Calculated properties

## α-cristobalite SiO2(101) with 4.9 single silanols per nm², band of the O-H stretch of weakly hydrogen-bonded OH bonded to Si (the higher in wavenumber of 2 such; one mode per cell) at the reacting site before the step O-HfBr3* + H → O-HfBr2* + HBr (earlier: HfBr4 binds at O-H and loses Br as HBr), 1.6 nm² cell
DFT (PBEsol) results
remark: such values missed their lab check in r2SCAN+rVV10
harmonic vibrational wavenumber ν̃: 3534 cm^-1

## 4H-SiC [P63mc], Be on Si's site next to interstitial O, in its lowest form at each charge
HSEsol results
remark: not checked against measurements
Ω_rel for q = -1 with E_F at the valence-band maximum: 8.0 Å3
relaxation volume ΔV_rel of the -1 charge state, Fermi energy at the conduction band edge: 7.6 Å3
strain derivative of the defect formation energy, dE_f/dε, for biaxial tension in the (001) plane, q = -1, E_F at the VBM: -174 meV/%
rate of change of the formation energy with uniaxial-stress tensile strain along [100], q = -1, Fermi energy at the valence band edge, lowest value over orientations: -105 meV/%
max ∂E_form/∂ε for [100] uniaxial stress, tension positive, maximum taken over orientations, charge state q = -1, ε_F = VBM: 4 meV/%

## ordered Hf0.5Zr0.5O2 [Pc], Ti–La defect pair (TiHf–LaZr), polar orthorhombic phase, Hf and Zr in alternate (001) planes, charge 0, spin 1/2, about C1 symmetry, nucleus: O with 1 Ti at 1.92 Å, 1 O at 2.13 Å, 1 Zr at 2.13 Å and 1 La at 2.39 Å, 2.13 Å from the atom with the most spin
r2SCAN on HSE06 geometries results
remark: a lower, rearranged state exists; in a test radical the isotropic part was over 25% off the all-electron value
isotropic ¹⁷O HFCC: -71.5 MHz
axial component of the ¹⁷O hyperfine tensor, (A∥ − A_iso)/2: -63.2 MHz

## amorphous In-Zn oxide (In:Zn = 2:1), O atom (bonded to 4 In at 2.08 to 2.23 Å), defect-free, quenched sample 4
DFT (r2SCAN) results
remark: such values missed their lab check; a learned potential made the glass
¹⁷O C_Q: 1.60 MHz
asymmetry η_Q of the quadrupole coupling tensor: 0.25

## the aqueous oxidation of the Ge-Ge bond of GeH(GeH3)(OH)-GeH3 (a cluster model of germanium) by H2O2 with F⁻, 3 further explicit waters, etchant at 1 mol/L, its parts already together, one-step oxidation
ωB97M-V/SMD//B3LYP-D4 results
remark: this method missed its lab check
complexation free energy at 25 °C (reactant complex minus separated reactants): 19.5 kJ/mol
TS free energy vs. isolated reactants (2 new Ge-O bonds, Ge-Ge and O-O cleaved, 3 H transfers) at 25 °C: 148.9 kJ/mol
ΔG(separated reactants → product complex) at 25 °C: -351.8 kJ/mol

## dissociation step *NH2NH → *NH2 + *NH on the (100) facet of Ir
optB88-vdW//rev-vdW-DF2 results
remark: the same calculation in rev-vdW-DF2 missed its lab check
E_a from the adsorbed reactant: 0.32 eV

## one S atom on free-standing monolayer h-BN with a vacancy cluster of one B and its three nearest neighbours
RPBE-D3(0) on r2SCAN+rVV10 geometries results
remark: r2SCAN+rVV10 missed the one such barrier measured; bonds of the sheet break open; only between two bound sites, not for getting free; leaving the opening costs more; partly strain, at r2SCAN+rVV10's lattice constant
permeation barrier across the sheet relative to the landing site: 0.68 eV

## Si0.5Ge0.5(100) passivated with OH on the Si end and H on the Ge end of every dimer, switching sides from one dimer to the next in the row, Zr atom (in C11H24N3Zr; bonded to 3 N and 5 C, and to O of the surface) of reacted ZrCp(NMe2)3 (turned into C11H24N3Zr (with H from the slab, on O)), surface coverage 0.82 nm⁻²
r2SCAN ΔSCF on r2SCAN+rVV10 geometries results
remark: not checked against measurements; one random arrangement of the alloy; other products may be lower; less sure, as electrons probably drifted into a level that the hole pulls down; less sure for a transition metal in a compound
core-electron binding-energy shift, Zr 3d5/2, relative to Zr bonded to 3 N and 5 C in ZrCp(NMe2)3 gas: -0.28 eV
final-state (screening) part of the Zr 3d5/2 shift (relative to Zr bonded to 3 N and 5 C in gaseous ZrCp(NMe2)3): -1.16 eV

## Mo(110) with no preadsorbed species, loss peak (mostly the wag of CH2 bonded to C and three Mo) in the infrared difference spectrum (after less before, reacting groups only, field normal to the surface, 20 cm-1 line width) of the step Et* + H* → C2H6 (earlier: C2H6 dissociates at a bond to H), A_cell = 1.1 nm²
r2SCAN+rVV10 results
remark: such values missed their lab check in r2SCAN+rVV10; the product may have lower forms
harmonic vibrational wavenumber ν̃: 1197 cm^-1

## monoclinic zirconia [P21/c], Y–Si defect pair (YZr–SiZr), charge -1, C1 symmetry, local vibrational mode: the 2nd highest of 3
DFT (r2SCAN) results
fraction of the mode's kinetic energy on an O atom 1.64 Å from the defect's Si (larger fraction of 2 such atoms): 0.46
fraction of the mode's kinetic energy localized on the defect's Si atom: 0.27
kinetic energy distribution (KED) fraction for the more weakly contributing of 2 O atoms located 1.64 Å from the defect Si: 0.19

## aqueous reaction C6H16Si4 (SMILES C1[SiH]2C[SiH]3C[SiH]1C[SiH](C2)C3) + HF → C6H17FSi4 (SMILES C[SiH]1C[SiH]2C[SiH](F)C[SiH](C1)C2), undissociated solutes at 1 mol L⁻¹ in pure water, no explicit solvent molecules
r2SCAN-D4/SMD//B3LYP-D4 results
remark: checked against only a few measurements; the continuum hydrates HF too weakly
reaction free energy at 25 °C: -102.6 kJ/mol

## hydroxylated rutile SnO2 (110) surface with terminal and bridging OH densities of 4.7 and 4.7 nm⁻² respectively, reaction O-H* + Sn(iPr)(NMe2)3 → O-Sn(iPr)(NMe2)2* + HNMe2 (first ligand exchange), lateral cell area of 1.29 nm²
r2SCAN+rVV10 results
remark: this method missed its lab check on barriers; a barrierless path may exist; a lower path may exist; other bonds change too; sensitive to the slab's thickness
reverse activation energy from the adsorbed products: 0.61 eV
overall energy barrier including desorption (largest rise from any state to a later one): 0.61 eV

## Co substituting for Al at the coincidence interface of Al-terminated θ-CuAl2(001) with Ti(0001), solute coverage 1 atom per 1.08 nm², 3:15 coincidence cell, 15° rotation, Ti strained 0.1% and -3.6%
DFT (r2SCAN) results
remark: not checked against measurements; an idealized interface, with no sites tried inside the Ti; the partner has distorted; may depend strongly on the coverage; the host has moments that may be an artifact; the interface was relaxed in a higher electronic state
energy change on moving the solute from a substitutional site in bulk CuAl2 to the most stable segregation site: -1.02 eV

## amorphous In-Ga-Zn-O (In:Ga:Zn = 2:3:1), O atom (bonded to 1 In and 2 Ga; 3.67 Å from the defect) at an O vacancy holding one H (charge +1; as H on metal; the missing O was bonded to 1 In and 2 Ga; nearest metals Ga at 1.8 Å, In at 2.2 Å, Ga at 2.5 Å, Ga at 3.4 Å and Ga at 3.8 Å)
DFT (r2SCAN) results
remark: not checked against measurements; a learned potential made the glass; without the cell's charged background, about 0.2 eV higher per unit of positive charge; with the core hole its sign may differ
initial-state O 1s binding energy relative to the average for oxygen in the defect-free film: -0.05 eV
initial-state contribution to the O 1s binding energy shift, referenced to the same atom with no defect present: -0.20 eV

## amorphous InGaZnO4 of low density (4.75 g/cm³), O atom (bonded to 2 Ga and 1 Zn; to 1 In, 2 Ga and 1 Zn without the defect; 3.96 Å from the defect) at an O vacancy (charge +2; the missing O was bonded to 1 In and 3 Zn; nearest metals Zn at 2.0 Å, Zn at 2.5 Å, In at 2.5 Å, Zn at 2.9 Å and Zn at 3.2 Å)
LAK on r2SCAN geometries results
remark: such values missed their lab check; a learned potential made the glass
¹⁷O C_Q: 2.32 MHz

## gaseous Al(acac)Cl2, 10 Pa in 100 Pa of N2, acac: acetylacetonate
unimolecular rate theory on CCSD(T)//PBE0-D3(BJ) results
remark: the same calculation in ωB97M-V missed its lab check on main-group rates; faster routes may be missing
decadic logarithm of the maximum total rate coefficient for single-step unimolecular decomposition in s⁻¹ at 100 °C: -29.0
decadic logarithm of the maximum total rate coefficient for single-step unimolecular decomposition in s⁻¹ at 200 °C: -18.4

## gallium nitride, Sr-for-Ga substitution (SrGa), charge 0, spin 1/2, about Cs symmetry, nucleus: Ga with 4 N at 1.92 to 1.98 Å, 1.98 Å from the atom with the most spin
hybrid DFT (HSE06) results
remark: the isotropic part lacks core polarization
isotropic hf interaction constant a of ⁶⁹Ga: -71.4 MHz
anisotropic part (A∥ − a_iso)/2 of the ⁶⁹Ga hyperfine interaction: -2.41 MHz

## clean AlN(10-10) slab, F atom (in C5H2F5O2; bonded to C; one of 4 alike) of reacted hexafluoroacetylacetone (enol) (split into C5H2F5O2 (on Al and N) and F (on Al)), surface coverage 1.08 nm⁻²
r2SCAN on r2SCAN+rVV10 geometries results
remark: other products may be lower
Bader atomic charge q(F) in the electronic ground state: -0.66 e
F Bader charge (core-hole state, incl. hole charge): 0.07 e
core-hole-induced increase in the adsorbate's Bader electron count (overestimates CT): 0.25
spread of initial-state F 1s binding-energy shifts over like sites (maximum minus minimum): 0.41 eV

## the intermediate in the aqueous cleavage of the Si-C bond of Si(OH)2-CH2 in the ring Si(OH)2CH2(SiH2CH2)2 (a cluster model of SiC or SiCO) by HF, 3 further explicit waters, etchant at 1 mol/L, associative path; at this point: adduct
ωB97M-V/SMD//B3LYP-D4 results
Si–C(leaving group) Wiberg bond index: 0.76
central Si atomic charge (IAO): 1.71 e
net atomic charge of the leaving C from IAO population analysis: -1.10 e
Si-F Wiberg bond order (new bond): 0.43

## bare Co(0001), surface Co atom (bonded to 9 Co, and to Cl and Si of the adsorbate; 0.1 Å above the adsorbate-free surface's top heavy atom; one of 2 alike) beside the adsorbed product of the step SiCl4 → SiCl3* + Cl*, coverage 1.19 per nm²
r2SCAN ΔSCF on r2SCAN+rVV10 geometries results
remark: its lab check passed, but had no case like this; its calibration, in a metal, may not carry over; the product may have lower forms; about the mean of a spin-split line
BE(Co 2p3/2) relative to the Fermi edge with single-line experimental calibration: 778.28 eV

## a single Cr adatom at an A step (with a square microfacet) of Ru(0001)
transition-state theory on PBEsol results
remark: the same calculation in r2SCAN+rVV10 missed its lab check on barriers; functionals disagree on its spin
terrace hopping rate per path at 25 °C: 1.1e+06 s⁻¹
terrace hopping rate per path at 100 °C: 2.7e+07 s⁻¹
terrace hopping rate per path at 250 °C: 1.1e+09 s⁻¹
terrace hopping rate per path at 400 °C: 8.3e+09 s⁻¹

## tetragonal magnesium fluoride, Ir-for-Mg substitution (IrMg)
hybrid DFT (HSE06) results
Ir–F nearest-neighbour bond length for charge -1: 2.14 angstrom
Ir displacement from the ideal lattice site, charge state -1: 0.00 angstrom
Ir–F nearest-neighbour bond length for charge -2: 2.00 angstrom
Ir displacement from the ideal lattice site, charge state -2: 1.02 angstrom
Ir–F nearest-neighbour bond length for charge -3: 2.05 angstrom
Ir displacement from the ideal lattice site, charge state -3: 1.02 angstrom

## amorphous In-Ga-Zn oxide (In:Ga:Zn = 5:1:6), Zn atom (bonded to 4 O and 1 H; to 4 O without the defect; 1.77 Å from the defect) at two interstitial H from a split H2 (charge 0; as one H on metal and a hydroxyl; the metals nearest to either H are Zn at 1.7 Å, Zn at 1.8 Å, In at 2.7 Å, Zn at 2.7 Å and Zn at 2.7 Å)
DFT (r2SCAN) results
remark: such values missed their lab check; a learned potential made the glass; the sign means little, as η is near 1
⁶⁷Zn quadrupole coupling C_Q (eQV_zz/h): -7.0 MHz
asymmetry η_Q of the quadrupole coupling tensor: 0.96

## capacitor stack at 0 V (film: wurtzite Zn0.67Mg0.33O (0001), both electrodes: Ti (0001)), t = 8 cation layers, cation-ordered alloy (minority species in zigzag chains), Ti (hcp) strained to lattice-match the film, monodomain state
HSE06 band edges on the r2SCAN+rVV10 line-up results
remark: this method missed its lab check; an electrode reconstructed; an interface reacted; a band edge is near the Fermi level in r2SCAN+rVV10, so carriers may spill into the film
electron barrier height for polarization directed away from the interface: -0.10 eV
electron barrier height for polarization directed toward the interface: 0.16 eV
hole barrier height for polarization directed away from the interface: 3.55 eV
φ_Bp at the interface where P points from the film into the electrode: 3.29 eV